DFT results

Q: What does MACE-MPA-0 (machine-learned potential) give for CsTaO3 (cesium metatantalate) (R-3)?
A: The shear modulus (Hill average) is 27.60 GPa, the Young's modulus (Hill average) is 69.53 GPa, the elastic constant C11 is 172.9 GPa, the elastic constant C12 is 86.30 GPa, the elastic constant C13 is 15.01 GPa and the elastic constant C33 is 30.73 GPa.

Q: What does EAM (force field) give for TaTiMo2 (Cmmm)?
A: The shear modulus (Hill average) is 81.79 GPa, the Young's modulus (Hill average) is 215.7 GPa, the Poisson's ratio (Hill average) is 0.319, the longitudinal speed of sound in a polycrystal is 5.404 km/s, the transverse speed of sound in a polycrystal is 2.787 km/s and the elastic Debye temperature is 364.3 K.

Q: What does DFT-PBEsol give for RbScCdF6 (P312)?
A: The shear modulus (Hill average) is 11.08 GPa, the Young's modulus (Hill average) is 29.36 GPa, the elastic constant C11 is 61.99 GPa, the elastic constant C12 is 37.80 GPa and the elastic constant C13 is 17.19 GPa.

Q: What does MACE-MPA-0 (machine-learned potential) give for Pb2Sn2SeTe3 (R-3m)?
A: The shear modulus (Hill average) is 20.45 GPa, the Young's modulus (Hill average) is 52.10 GPa, the elastic constant C11 is 65.75 GPa, the elastic constant C12 is 21.52 GPa, the elastic constant C13 is 30.00 GPa and the elastic constant C33 is 51.19 GPa.

Q: What does PET-OMAD-S (machine-learned potential) give for Ti3Pt2Ga (P4/mmm)?
A: The shear modulus (Hill average) is 75.27 GPa, the Young's modulus (Hill average) is 194.3 GPa, the elastic constant C11 is 250.3 GPa, the elastic constant C12 is 96.40 GPa, the elastic constant C13 is 117.2 GPa and the elastic constant C33 is 230.4 GPa.

Q: What does DFT-PBEsol give for CaSeO4 (calcium selenate) (I-4)?
A: The shear modulus (Hill average) is 1.70 GPa, the Young's modulus (Hill average) is 4.61 GPa, the Poisson's ratio (Hill average) is 0.356, the longitudinal speed of sound in a polycrystal is 1.947 km/s, the transverse speed of sound in a polycrystal is 0.921 km/s and the elastic Debye temperature is 105.2 K.

Task: estimate the DFT-r2SCAN result for SiSeS (I212121).
Answer: shear modulus (Hill average) 19.74 GPa, Young's modulus (Hill average) 47.75 GPa, highest zone-centre vibration of the computed cell 531.1 cm⁻¹, energy of mixing from SiS2 and SiSe2 in the I-42d structure 7.215 meV/atom, Poisson's ratio (Hill average) 0.210 and longitudinal speed of sound in a polycrystal 4.123 km/s

Task: estimate the PET-OMat-S (machine-learned potential) result for VWRhPt (Pmmm).
Answer: shear modulus (Hill average) 130.2 GPa, Young's modulus (Hill average) 334.7 GPa, Poisson's ratio (Hill average) 0.285, longitudinal speed of sound in a polycrystal 5.343 km/s, transverse speed of sound in a polycrystal 2.930 km/s and elastic Debye temperature 398.1 K